First-principles data

shorted FeCAP made of (001)-oriented Pca21 Hf0.5Zr0.5O2 and Mo(110) electrodes, 8 cation planes thick, ordered alloy, bcc Mo strained to fit the film, abrupt single-domain model, polarization counted from cubic fluorite, with 1/2 H added for each outermost cation at its top interface, polarized away from the top interface, at the interface that the polarization points away from / r2SCAN+rVV10 (remark: not checked against measurements) / areal density of contacts from the film's Hf to the electrode's Mo 12.6 per nm² / shortest length of contacts from the film's Hf to the electrode's Mo 2.99 Å / mean length of contacts from the film's Hf to the electrode's Mo 3.45 Å / areal density of contacts from the film's Zr to the electrode's Mo 12.6 per nm² / shortest length of contacts from the film's Zr to the electrode's Mo 3.00 Å / mean length of contacts from the film's Zr to the electrode's Mo 3.39 Å